Calculated properties

Within r2SCAN+rVV10, AgGa5Se8 (P-42m) is found to have a mean Bader charge (Ag) of 0.30 e, a mean Bader charge (Ga) of 1.06 e and a mean Bader charge (Se) of -0.70 e.
Within r²SCAN, Sc3GeC (Pm-3m) is found to have a mean Bader charge (Sc) of 1.54 e, a mean Bader charge (Ge) of -2.23 e and a mean Bader charge (C) of -2.37 e.